* W [Im-3m, cubic], Si solute atom at the (110) surface, unreconstructed, with the step along [1-11], on the vicinal (5 4 -1) surface with terraces 11.6 Å wide, one Si per 8.2 Å of step, with Si attached to the step as an adatom: PBEsol height above the unrelaxed step edge -0.33 Å, offset from the unrelaxed step edge towards the lower terrace 2.38 Å, shortest Si-W distance 2.52 Å
* Mo [Im-3m, cubic], Br atom adsorption on the (110) surface, unreconstructed, with the step along [1-11], on the vicinal (5 4 -1) surface with terraces 11.5 Å wide, one Br per 8.1 Å of step, with Br at the step, bonded to 2 Mo of the terrace and 1 Mo of the step's edge: PBEsol height above the unrelaxed step edge 2.00 Å, offset from the unrelaxed step edge towards the lower terrace -1.65 Å, shortest Br-Mo distance 2.63 Å
* Cu [Fm-3m, cubic], Ge solute atom at the (100) surface, unreconstructed, with the step along [011], on the vicinal (9 -1 1) surface with terraces 11.4 Å wide, one Ge per 7.6 Å of step, with Ge in place of a top-layer Cu atom at the step's foot: PBEsol height above the unrelaxed step edge -1.51 Å, offset from the unrelaxed step edge towards the lower terrace 1.44 Å, shortest Ge-Cu distance 2.43 Å
* TiN [Fm-3m, cubic], Cu atom adsorption on the (100) surface, unreconstructed, with the step along [010], on the vicinal (501) surface with terraces 10.5 Å wide, one Cu per 8.4 Å of step, with Cu at the step, bonded to 1 Ti of the step's edge and 1 Ti of the step's foot: PBEsol height above the unrelaxed step edge 0.47 Å, offset from the unrelaxed step edge towards the lower terrace 2.30 Å, shortest Cu-Ti distance 2.54 Å